According to r2SCAN+rVV10, magnesium beryllium sulfide (MgBe4S5) [#4] (temperature: 300) has a κL along c at 300 K (r2SCAN-BTE) of 26.62 W/mK.
According to r2SCAN+D4, ZrTe5 [Cmcm] has a B0 of 22 GPa.
At the DFT-r2SCAN level, Mn2CoPd [Fm-3m] shows a volume per atom of 13.5 Å3/atom.
According to DFT-r2SCAN, LuOSe [#12] has a formation energy per atom of -2.60 eV per atom.
According to G₀W₀@r2SCAN, LuB3C [P4/mbm] (start: r²SCAN) has a hot-electron lifetime at 2 eV (G0W0) of 9.0 fs, an inelastic mean free path (IMFP) of 2 eV electrons from G₀W₀ of 3.9 nm, a quasihole lifetime at 2 eV from one-shot GW of 7.0 fs, an inelastic mean free path (IMFP) of 2 eV holes from G₀W₀ of 5.1 nm and an inelastic mean free path (IMFP) of 5 eV electrons from G₀W₀ of 0.8 nm.
At the DFT-r2SCAN level, calcium yttrium palladium boride (CaYPd6B) [#216] shows a mass density of 9.00 g/cm3, a cohesive energy Ec of 4.91 eV per atom and a DOS(EF) of 0.23 per eV per atom.
At the Boltzmann equation in r2SCAN+U level, Mo2Si2O7 [#12] (temperature: 300) shows a mean relative phonon linewidth at 300 K (BTE, r2SCAN+U) of 1.35 % and a coherence fraction κC/κL at 300 K (r2SCAN+U, BTE) of 1.82 %.
At the DFT-PBEsol level, K2LiAsO4 [P21/c] shows a mass density of 2.93 g/cm3.
At the r2SCAN+U level, K3Fe2O4 [Fdd2] shows a total magnetic moment per atom of 0.11 μB per atom.
At the DFT-r2SCAN level, the Cu-Al compound CuAl4 [#65] shows a formation energy per atom of -0.02 eV per atom.
According to r2SCAN+rVV10, the K-Sr-Sn-Bi compound K4Sr28Sn11Bi28 [#16] has a formation energy per atom of -0.78 eV per atom.
At the DFT-HSE06 level, AlSiP [Pmn21] shows a hole Fermi surface complexity factor (HSE06) of 3.8, a HSE06 hole effective mass along the lightest direction of 0.15 m0, a minimum same-k energy spacing between the topmost valence band and the next near the valence band maximum in HSE06 of 0.13 eV, an assured hole complexity factor calculated with the HSE06 hybrid functional of 3.8 and an assured hole density-of-states effective mass (HSE06) of 0.87 m0.